{"formula": "Mo2ZnMnO8", "sg": "P2", "case": "1 + 1 superlattice", "xc": "SevenNet-0 (machine-learned potential)", "volume [Å³ per atom]": 11.7}
{"formula": "VSnO4", "sg": "Cmmm", "case": "1 + 1 superlattice", "xc": "r2SCAN", "volume [Å³ per atom]": 10.9}